Computed values

At the RPBE on r2SCAN geometries level, F interstitial at the (0001) I2 stacking fault in ruthenium [P63/mmc] (remark: not checked against measurements) shows a segregation energy (on the lowest site in the fault, negative if bound) of -1.611 eV.
At the r2SCAN+rVV10 on rescaled rev-vdW-DF2 geometries level, one germanium atom incorporated in delta-phase Ni2Si at the silicon lattice site 3.1 Å below the (100) surface terminated by nickel (cell edges b₀ < a₀ < c₀) (remark: the same calculation in rev-vdW-DF2 missed its lab check on pure metals) shows a segregation energy (from the like site 3.5 Å deep, negative if this site is favored) of 0.00 eV.
According to HSE06 on r2SCAN geometries (VASP), the Al_C substitutional defect at a (0001) double Shockley SF (DSSF) with (6,2) stacking in silicon carbide [P63mc] (polytype 4H, Zhdanov numbers along the outward normal of the Si face, net charge -1) (remark: not checked against measurements; uncertain by about 0.01 eV from the potential step across the fault) has a segregation energy (on the site nearest the fault plane, negative if bound, from the bulk's cubic site, from the side of the polar fault on which the guest's energy is lower) of 0.069 eV and a segregation energy (on the lowest site near the fault, negative if bound, from the bulk's cubic site, from the side of the polar fault on which the guest's energy is lower) of 0.019 eV.
According to RPBE on rescaled rev-vdW-DF2 geometries, the Pt_Si defect 0.6 Å beneath the Co/Si-terminated (100) surface of CoSi (remark: the same calculation in rev-vdW-DF2 missed its lab check on pure metals) has a segregation energy (from the like site 4.4 Å deep, negative if this site is favored) of -0.67 eV.
According to PBEsol on r2SCAN geometries, silicon on a nickel site at an antiphase domain boundary lying on (112) in nickel monoaluminide [Pm-3m] (one half-crystal displaced by 1/2[11-1] relative to the other) (remark: not checked against measurements; may be too low, as whole planes slid) has a segregation energy (on the site nearest the fault plane, negative if bound) of -1.200 eV.
At the PBEsol on r2SCAN geometries level, manganese on an indium site at an antiphase domain boundary lying on (110) in indium arsenide [F-43m] (after in-plane rigid-body translation from the ideal configuration, in the -1 charge state) (remark: not checked against measurements) shows a segregation energy (on the site nearest the fault plane, negative if bound) of 0.268 eV and a segregation energy (on the lowest site near the fault, negative if bound) of -0.040 eV.
According to RPBE on r2SCAN geometries, Sc_Au at the unstable stacking fault along the 1/6[11-2] slip path on (111) in gold [Fm-3m] (remark: not checked against measurements) has a segregation energy (on the site nearest the fault plane, negative if bound) of 0.040 eV and a segregation energy (on the lowest site near the fault, negative if bound) of -0.010 eV.
According to PBEsol on rescaled r2SCAN geometries (VASP), germanium on an arsenic site at an antiphase domain boundary lying on (110) in gallium arsenide [F-43m] (after in-plane rigid-body translation from the ideal configuration, in the -1 charge state) (remark: not checked against measurements) has a segregation energy (on the site nearest the fault plane, negative if bound) of -0.308 eV.
According to DFT (r2SCAN), tellurium on the nitrogen site at the (10-10) inversion domain boundary (IDB*) in indium nitride [P63mc] (q = +1) (remark: not checked against measurements) has a segregation energy (on the site nearest the fault plane, negative if bound) of 0.044 eV and a segregation energy (on the lowest site near the fault, negative if bound) of -0.072 eV.
At the PBEsol on rescaled r2SCAN geometries (VASP) level, O interstitial at the (111) intrinsic stacking fault in aluminum [Fm-3m] (remark: not checked against measurements) shows a segregation energy (on the lowest site in the fault, negative if bound) of 0.008 eV.
According to HSE06 on r2SCAN geometries, Ti on Ga's site at the prismatic stacking fault on (11-20) in GaN [P63mc] (with a shift of 1/2[1-101], charge +1) (remark: not checked against measurements) has a segregation energy (on the site nearest the fault plane, negative if bound) of -0.090 eV and a segregation energy (on the lowest site near the fault, negative if bound) of -0.104 eV.
According to PBEsol on r2SCAN geometries, O_As at the ISF on the (111) plane in aluminum arsenide [F-43m] (q = +1) (remark: not checked against measurements) has a segregation energy (on the site nearest the fault plane, negative if bound, from the side of the polar fault on which the guest's energy is lower) of -0.013 eV and a segregation energy (on the lowest site near the fault, negative if bound, from the side of the polar fault on which the guest's energy is lower) of -0.044 eV.